First-principles data

rhombohedral ordered ScSe0.5S0.5 (space group R3m, #160) by DFT-r2SCAN => cell volume per atom 19 Å3/atom
orthorhombic SnCa2Se2S2 (space group Pbam, #55) by DFT-HSE06 => theoretical band gap Eg 1.3 eV
Ag5Zn (space group Pmmm) by DFT-HSE06 => E_f 0.0 eV per atom
Li2O (space group P42/mnm), +3% biaxial strain in the (001) plane, other dimensions held by DFT-r2SCAN => E(ε) − E(0) 7.178 meV atom⁻¹, mean in-plane normal stress in the tension-positive convention 4.527 GPa
tetragonal gallium tantalate (space group I4_1md, #109) by HLE17 => harmonic mean of the directional hole effective masses 2.163 m₀
Ti3Zn2Si (space group P4/mmm) by HSEsol => theoretical band gap Eg 0.0 eV
hexagonal PdIrGe (space group P-62m, #189) by SevenNet-l3i5 (machine-learned potential) => cell volume per atom 15 Å3/atom
orthorhombic nickel monoaluminide (space group Imma, #74) by PBEsol+DMFT => max. long-lived d moment (PM state) 0.000 μ_B, largest equal-time local magnetic moment of any d shell 0.952 μ_B, quasiparticle mass renormalization 1.155
Zn2Sb (space group P63/mmc) by DFT-r2SCAN => theoretical band gap Eg 0.0 eV
trigonal ordered MgSe0.5Te0.5 (space group P3m1, #156) by RPA@r²SCAN => E_f -1.3 eV per atom
orthorhombic TaZr2N3 (space group Immm, #71) by DFT-PBEsol => theoretical band gap Eg 0.0 eV
Na2BaSrAs2 (space group P-4m2) by HISS => bulk modulus B0 30 GPa
orthorhombic PdY (space group Cmcm, #63), -2.4% axial strain in the [010] direction by DFT-r2SCAN => lowest q = 0 optical phonon frequency ν_opt (minus sign if imaginary) 92.28 cm^-1
tetragonal Al2BP2As (space group I-4m2, #119), [100] axis strained by +2%, remaining dimensions unchanged by PBEsol+D3(BJ) => uniaxial tensile stress (negative in compression) 3.424 GPa
trigonal ordered Hf0.75Zr0.25S1.25Te0.75 (space group P3m1, #156) by r²SCAN+D3(BJ) => electronic density of states near the Fermi level (within about 0.4 eV) 0.220 states/eV per atom
CrB-type GaSc by DFT-PBEsol (remark: doubtful: two programs disagree under PBEsol) => electronic density of states near the Fermi level (within about 0.2 eV) 0.861 states/eV per atom, isotropically averaged Drude plasma energy 3.703 eV, direction-averaged ρλ 12.76 10⁻¹⁶ Ω m²
trigonal ZrSiC2 (space group P3m1, #156), at 10 gigapascals by DFT-r2SCAN => a 3.316 angstrom, lattice constant c 5.316 angstrom, ρ 4.702 g/cm3, average nearest-neighbor distance 1.923 angstrom, shortest center-to-vertex distance in the Si coordination polyhedron 1.826 angstrom, maximum distance from Si to its first-shell neighbors 1.974 angstrom
rhombohedral ordered CaS0.5Se0.5 (space group R-3m, #166), +1.5% (0001) biaxial strain, out-of-plane dimension fixed by DFT-PBEsol => lowest q = 0 optical phonon frequency ν_opt (minus sign if imaginary) 143.0 cm^-1, direction-averaged optical dielectric constant 5.468, polarization-averaged long-wavelength refractive index 2.338, birefringence Δn (ne − no) -0.010
Ti2Se (space group P63/mmc), -3.6% biaxial strain in the (0001) plane by WC => electronic density of states near the Fermi level (within about 0.2 eV) 0.538 states/eV per atom
rhombohedral ZnLaPN (space group R3m, #160) by DFT-r2SCAN => bulk resistivity × MFP, basal plane 13.95 10⁻¹⁶ Ω m², ρλ along the c-axis 14.35 10⁻¹⁶ Ω m²
hexagonal Al3CuAgLa (space group P-6m2, #187) by PET-MAD-S 1.6 (machine-learned potential) => Hill shear modulus 43.37 GPa, polycrystalline Young's modulus (Hill) 111.2 GPa, single-crystal elastic constant C11 131.7 GPa, single-crystal elastic constant C12 57.23 GPa, single-crystal elastic constant C13 57.99 GPa, single-crystal elastic constant C33 156.7 GPa
tetragonal InTlSeI6 (space group I-4, #82) by DFT-PBEsol => electron effective mass m* 0.68 m₀
monoclinic Au4V (space group C2/m, #12) by HSEsol => total magnetic moment per atom 0.0 μ_B/atom; vs experimental value: Au4V (I4/m): saturation moment per atom = 0.2 μB (0 K, approximate value, ordered alloy)
rhombohedral InBi2ScO6 (space group R3, #146) by DFT-PBEsol => harmonic mean of the directional hole effective masses 3.226 m₀, Hill shear modulus 41.97 GPa, polycrystalline Young's modulus (Hill) 111.3 GPa, single-crystal elastic constant C11 198.5 GPa, single-crystal elastic constant C12 118.9 GPa, single-crystal elastic constant C13 59.67 GPa